DFT results

[PBE0-D3(BJ)//ωB97X-D3(BJ)] reactant-side complex in the gas-phase protolytic ligand exchange InCl3 + CH3CH(CH3)OH → In(CH3CH(CH3)O)Cl2 + HCl, spin multiplicity 1 (remark: not checked against measurements): H(298 K) − ΣH(free reactants, 298 K) = -97.8 kJ mol⁻¹
[PBE0-D3(BJ)//ωB97X-D3(BJ)] intermediate of the gas-phase oxidative addition Ru(Me-amd)2(CO) + HI → RuH(Me-amd)2I(CO), singlet, with both the old and the new bonds; Me-amd: N,N'-dimethylacetamidinate (remark: not checked against measurements): H(298 K) − ΣH(free reactants, 298 K) = -88.2 kJ mol⁻¹
[ωB97M-V//ωB97X-D3(BJ)] pre-reaction complex of the gas-phase protolysis SiF3OH + H2O → SiF2(OH)2 + HF, spin multiplicity 1 (remark: not checked against measurements): H(298 K) − ΣH(free reactants, 298 K) = -29.1 kJ mol⁻¹
[ωB97M-V//ωB97X-D3(BJ)] In(C2H5)3···Zn(C2H5)(CH3) product complex formed by gas-phase ligand exchange between In(C2H5)2(CH3) and Zn(C2H5)2, spin multiplicity 1 (remark: not checked against measurements): H(298 K) − ΣH(free reactants, 298 K) = -33.6 kJ mol⁻¹
[PBE0-D3(BJ)//ωB97X-D3(BJ)] product complex of the gas-phase oxygen transfer WCp2 + N2O → WOCp2 + N2, triplet state (remark: not checked against measurements; strong spin-orbit coupling is left out): H(298 K) − ΣH(free reactants, 298 K) = -243.9 kJ mol⁻¹
[PBE0-D3(BJ)//ωB97X-D3(BJ)] HfH3(CH3O)···SiH3OCH3 product complex formed by gas-phase ligand exchange between HfH2(CH3O)2 and SiH4, spin multiplicity 1 (remark: not checked against measurements): H(298 K) − ΣH(free reactants, 298 K) = 37.2 kJ mol⁻¹
[PW6B95-D3(BJ)//ωB97X-D3(BJ)] intermediate formed when SiHCl3 oxidatively adds to RhCl(PF3) in the gas phase to afford RhH(SiCl3)Cl(PF3), on the triplet surface, with both reactant-side and product-side bonds (remark: not checked against measurements): H(298 K) − ΣH(free reactants, 298 K) = -48.8 kJ mol⁻¹
[r2SCAN-D4//ωB97X-D3(BJ)] association complex formed by AlH(C2H5)2 and BH3 in the gas phase before they exchange ligands to yield AlH2(C2H5) and BH2CH2CH3, spin multiplicity 1 (remark: not checked against measurements): H(298 K) − ΣH(free reactants, 298 K) = -191.1 kJ mol⁻¹
[PW6B95-D3(BJ)//ωB97X-D3(BJ)] the reactant complex of the gas-phase ligand exchange HfH3F + BH3 → HfH4 + BH2F, singlet (remark: not checked against measurements): H(298 K) − ΣH(free reactants, 298 K) = -242.7 kJ mol⁻¹
[r2SCAN-D4//ωB97X-D3(BJ)] the reactant complex of the gas-phase protolysis Ti(N(CH3)2)3Cp + HCOOH → Ti(N(CH3)2)3(HCOO) + CpH, singlet (remark: not checked against measurements): H(298 K) − ΣH(free reactants, 298 K) = -50.7 kJ mol⁻¹
[PBE0-D3(BJ)//ωB97X-D3(BJ)] reactant complex of the gas-phase abstraction Rh(C2H4)2(acac) + O → Rh(CH3C(O)CHC(CH2)O)(C2H4)2 + OH, triplet; acac: acetylacetonate (remark: not checked against measurements): H(298 K) − ΣH(free reactants, 298 K) = -105.1 kJ mol⁻¹
[PW6B95-D3(BJ)//ωB97X-D3(BJ) (ωB97X-V for some structures)] association complex formed by ReCl5 and SiH(CH3)3 in the gas phase before they exchange ligands to yield ReHCl4 and SiCl(CH3)3, triplet state (remark: not checked against measurements; strong spin-orbit coupling is left out): H(298 K) − ΣH(free reactants, 298 K) = -45.3 kJ mol⁻¹
[PW6B95-D3(BJ)//ωB97X-D3(BJ)] reactant complex of the gas-phase abstraction Ir(EtCp)(CO)2 + H → Ir(cyclo[C(CH2CH2)CHCHCHCH])(CO)2 + H2, multiplicity: doublet (remark: not checked against measurements): H(298 K) − ΣH(free reactants, 298 K) = -106.6 kJ mol⁻¹
[PBE0-D3(BJ)//ωB97X-D3(BJ) (ωB97X-V for some structures)] the reactant complex of the gas-phase protolysis ReCl5 + (CH3)3CNH2 → Re((CH3)3CNH)Cl4 + HCl, triplet (remark: not checked against measurements; strong spin-orbit coupling is left out): H(298 K) − ΣH(free reactants, 298 K) = -125.7 kJ mol⁻¹
[PBE0-D3(BJ)//ωB97X-D3(BJ)] reactant complex of the gas-phase ligand exchange MoO2(acac)2 + Zn(C2H5)2 → MoO2(C2H5)(acac) + Zn(C2H5)(acac), singlet; acac: acetylacetonate (remark: not checked against measurements): H(298 K) − ΣH(free reactants, 298 K) = -52.4 kJ mol⁻¹
[PW6B95-D3(BJ)//ωB97X-D3(BJ)] reactant complex of the gas-phase abstraction CuI + SiCl3 → Cu + SiCl3I, multiplicity: doublet (remark: not checked against measurements): H(298 K) − ΣH(free reactants, 298 K) = -117.1 kJ mol⁻¹